Calculated properties

Q: What does HSE03+SOC give for ZrSe3 (zirconium triselenide) in #11 ((001)-plane biaxial strain: +3%, cell clamped out of plane)?
A: The computed minimum direct band gap is 1.341 eV.

Task: estimate the hybrid DFT (HSE06) result for CdHg3S3Se in R3m.
Answer: computed minimum direct band gap 0.328 eV and hole effective mass mh* harmonically averaged over directions 0.128 m_e

Q: What does PBE0 give for scheelite yttrium niobate (+1.6% (001) biaxial strain)?
A: The computed minimum direct band gap is 6.313 eV.
Measurements on unstrained YNbO4 (C2/c) find an optical gap of 4.3 eV (luminescence excitation spectrum).

Task: estimate the hybrid DFT (HSE06) result for Cd5OS4 in #119.
Answer: computed minimum direct band gap 1.757 eV

Task: estimate the DFT (LDA) result for BaCaCdSe3 in Cmcm (on the lattice of BaCaCdS3).
Answer: computed minimum direct band gap 1.762 eV

Task: estimate the HISS+SOC result for CsRbLiInH6 in #156 (-1.6% (0001) biaxial strain).
Answer: computed minimum direct band gap 3.171 eV

Task: estimate the TASK result for HgCdSSe in #186.
Answer: computed minimum direct band gap 0.903 eV

Task: estimate the DFT (LDA) result for SrAg2PbCl6 in #148 (under 1.5 GPa).
Answer: computed minimum direct band gap 3.206 eV